PBEsol ΔSCF on r2SCAN+rVV10 geometries run on bare (100)-oriented germanium surface with asymmetric dimers in a primitive (2×2) pattern, surface Ge atom (bonded to 3 Ge, and to O of the adsorbate; 0.7 Å below the adsorbate-free surface's top heavy atom) beside intact adsorbed H2O, adsorbate coverage of 0.78 per nm² (remark: a 3p hole stands in for the 3d one) finished: Ge 3d5/2 BE (vs. E_vac of the adsorbate-free surface, one-point calibration to experiment) = 34.25 eV, binding energy offset of the germanium 3d5/2 photoemission peak from the substrate's own peak = 0.43 eV